1. zinc-blende GaP (F-43m), N(P)–V(P) center, 0 charge state, S = 1/2, symmetry close to C1: PBEsol on HSE06 geometries (remark: this charge is never the stable one) integrated spin density summed over all Ga sites 0.61 electrons, integrated spin density summed over all N sites 0.07 electrons, integrated spin density summed over all P sites 0.32 electrons
2. β-Ga2O3 (C2/m), Li on Ga's site next to interstitial H, charge +1, spin 1, on the Ga site with 4 O at a mean 1.84 Å, about Cs symmetry: r²SCAN on HSE06 geometries integrated spin density summed over all Ga sites -0.04 electrons, integrated spin density summed over all H sites 0.00 electrons, integrated spin density summed over all Li sites -0.01 electrons, integrated spin density summed over all O sites 2.05 electrons